First-principles data

crystal & system & theory & remark & TS distance between the H and F atoms that become bonded [Å] & TS distance between the W and O atoms that become bonded [Å] & d(O–H) at the TS (bond cleaved) [Å] & d(W–F) at the TS (bond cleaved) [Å] & ν$_i$(TS), lower bound [cm-1] \\
\hline
hydroxylated hexagonal La2O3(0001), with 10.0 OH per nm² & reaction O-H* + WF6 → O-WF5* + HF (first ligand exchange), 1.20 nm² cell & r2SCAN+rVV10 & other bonds change too & 1.18 & 1.94 & 1.16 & 2.34 & 542 \\